Calculated properties

Task: estimate the DFT-PBE result for monoclinic silver(I,III) oxide (+1.6% isotropic strain within the (001) plane).
Answer: lattice constant a 5.770 Å, b lattice parameter 3.815 Å, c-axis lattice parameter 5.547 Å, ρ_calc 7.063 g/cc, mean nearest-neighbor separation 2.069 Å and min. Ag–1NN distance 2.049 Å
Measurements on unstrained AgO (P21/c) find a density of 7.5 g/cm³ (298 K).

Q: What does DFT-PBEsol give for ordered MgIn0.5Ga1.5O4 (space group #166) (-1.6% isotropic strain within the (0001) plane)?
A: The lattice constant a is 5.880 Å, the c-axis lattice parameter is 15.15 Å, the ρ_calc is 5.497 g/cc, the mean nearest-neighbor separation is 1.987 Å, the min. Ga–1NN distance is 1.989 Å and the longest Ga bond length in the first coordination shell is 2.032 Å.

Task: estimate the rev-vdW-DF2 result for Bi2SbGaTe6 (space group Cm) (+1.5% biaxial strain in the (100) plane).
Answer: lattice constant a 20.13 Å, b lattice parameter 4.351 Å, c-axis lattice parameter 7.601 Å, ρ_calc 6.936 g/cc, mean nearest-neighbor separation 2.975 Å and min. Bi–1NN distance 3.096 Å

Task: estimate the DFT-PBEsol result for CoPd (space group Cmmm) (+2% uniaxial strain along [001]).
Answer: lattice constant a 5.211 Å, b lattice parameter 10.42 Å, c-axis lattice parameter 3.746 Å, ρ_calc 10.79 g/cc, mean nearest-neighbor separation 2.522 Å and min. Co–1NN distance 2.491 Å